First-principles data

- gaseous bis(cyclopentadienyl)dimethylhafnium (HfCp2Me2), Hf atom (bonded to 12 C), free gas-phase molecule: r²SCAN ΔSCF on r²SCAN+rVV10 geometries (remark: its lab check passed, but lacked some of these elements; less sure for a transition metal in a compound) Hf 4f7/2 BE shift from Hf with 4 bonded Cl neighbors in HfCl<sub>4</sub> vapor -3.31 eV, initial-state Hf 4f7/2 chemical shift referenced to Hf bonded to 4 Cl atoms in the free HfCl<sub>4</sub> molecule -2.80 eV, core-hole screening part of the Hf 4f7/2 CLS relative to Hf coordinated to 4 Cl in an isolated HfCl<sub>4</sub> molecule -0.51 eV
- monoclinic HfO2 [P21/c], interstitial Ta, net spin 0 μB at charge +5 and 1 μB at charge +4: DD-r²SCAN (remark: the same atoms are lower as another defect; an unsure charge correction; from an extrapolated curve; such barriers missed their lab check, and real ones can be far lower) electron capture barrier E<sub>b</sub> (classical, CCD, initial charge state q = +5) 2.47 eV
- an O vacancy with added Cl near the interface of amorphous SiO2 on amorphous InGaZnO4, 3.3 Å into the amorphous InGaZnO4 from interface 1: HSE (remark: one site in one model) integrated spin density in charge state +1 0.00 Bohr magnetons, length of the shortest bond formed by the Cl atom, with Zn, charge state +1 2.379 Å, IAO charge on the chlorine atom (q = +1) -0.26 e
- GaAs (F-43m) with Ge on 1.56% of the Ga sites (3.4×10²⁰ cm⁻³), periodic array of neutral dopants, at the undoped r2SCAN lattice, no spin-orbit coupling: r²SCAN (remark: not checked against measurements) height of the Fermi level above the conduction band bottom for rigid-band doping of the pure crystal to the same free-electron density 0.624 eV, Fermi-level DOS of the undoped crystal in the rigid-band approximation (RBA) at the same electron density n 2.4e+21 per eV per cm³
- MgAuGa [No. 189], crystal structure from r2SCAN: GGA-PBEsol ρλ along the a axis at constant λ 15.3 ×10⁻¹⁶ Ω m², ρ₀λ product along c (constant mean free path approximation) 12.0 ×10⁻¹⁶ Ω m², product of bulk resistivity and electron mean free path ρ<sub>0λ</sub> (constant λ, conductivity averaged over directions) 14.0 ×10⁻¹⁶ Ω m²
- splitting of CHC(O)O* into co-products CO<sub>2</sub>* and CH* on the (10-11) face of ruthenium: r²SCAN+rVV10//rev-vdW-DF2 (remark: the same calculation in rev-vdW-DF2 missed its lab check) activation barrier relative to the adsorbed reactant 0.54 eV
- InGaZnO4 [P2/m], Sb on Ga's site, Ga and Zn ordered in rows, charge +1, spin 1/2, about Cs symmetry, nucleus: Ga with 5 O at 1.85 to 2.24 Å, 3.43 Å from the atom with the most spin, mean of 2 alike: PBEsol on HSE06 geometries (remark: this charge is never the stable one; the isotropic part lacks core polarization) A<sub>iso</sub>(⁶⁹Ga) 148 MHz, ⁶⁹Ga anisotropic hyperfine parameter b (A∥ = a + 2b) 4.89 MHz
- TaSi<sub>2</sub> [No. 180], Cu substituting for Ta (Cu<sub>Ta</sub>): PBEsol on r²SCAN geometries (remark: not checked against measurements) defect formation energy of dissolved Cu, chemical potentials fixed by bulk Cu and bulk Ta 3.11 eV